First-principles data

[r²SCAN] YAlS3 (Pnma): isochoric specific heat at 298 K = 0.526 J/(g K)
[r2SCAN+U] CaCoP4O12 (C2/c): isochoric specific heat at 298 K = 0.687 J/(g K)
[r²SCAN] PrSc3(BO3)4 (C2/c): isochoric specific heat at 298 K = 0.620 J/(g K)
[r²SCAN] SrSc4Si5O17 (P21/m): isochoric specific heat at 298 K = 0.660 J/(g K)
[r2SCAN+U] Mg6ZnCoO8 (P4/mmm): isochoric specific heat at 298 K = 0.765 J/(g K)
[r²SCAN] RbCuGaF6 (C2): isochoric specific heat at 298 K = 0.576 J/(g K)
[r2SCAN+rVV10] Li2Te2O5 (lithium ditellurite) (P21/c): isochoric specific heat at 298 K = 0.492 J/(g K)
[r2SCAN+U] CaMo2O4 (Fd-3m): isochoric specific heat at 298 K = 0.462 J/(g K)
[r²SCAN] Ho3CuSiS7 (P63): isochoric specific heat at 298 K = 0.329 J/(g K)
[r2SCAN+rVV10] C10H12S4 (P-1): isochoric specific heat at 298 K = 1.05 J/(g K)
[r2SCAN+U] Mg14ZnFeO16 (Pmmm): isochoric specific heat at 298 K = 0.835 J/(g K)
[r2SCAN+U] Mg14CoFeO16 (P4/mmm): isochoric specific heat at 298 K = 0.840 J/(g K)
[r2SCAN+rVV10] LiBaAs (P-6m2): isochoric specific heat at 298 K = 0.314 J/(g K)
[r2SCAN+rVV10] YInBr6 (C2): isochoric specific heat at 298 K = 0.283 J/(g K)
[r²SCAN] SrGa2Si2O8 (C2/c): isochoric specific heat at 298 K = 0.539 J/(g K)
[r2SCAN+rVV10] Ag3InGa2Se6 (I-4): isochoric specific heat at 298 K = 0.272 J/(g K)
[r²SCAN] Cu2InAlSe2S2 (C2): isochoric specific heat at 298 K = 0.372 J/(g K)
[r2SCAN+U] NaCoPO4 (sodium cobalt phosphate) (P21/c): isochoric specific heat at 298 K = 0.687 J/(g K)
[r²SCAN] Ca3SF3 (R-3): isochoric specific heat at 298 K = 0.753 J/(g K)
[r²SCAN] CsPO2N2H4 (P43212): isochoric specific heat at 298 K = 0.556 J/(g K)
[r2SCAN+rVV10] BaIBr (barium bromoiodide) (Pnma): isochoric specific heat at 298 K = 0.214 J/(g K)
[r²SCAN] BiGaO3 (Pmc21): isochoric specific heat at 298 K = 0.305 J/(g K)
[r²SCAN] CsUO3Cl (P21/m): isochoric specific heat at 298 K = 0.279 J/(g K)
[r2SCAN+rVV10] BiInSe3 (R3m): isochoric specific heat at 298 K = 0.216 J/(g K)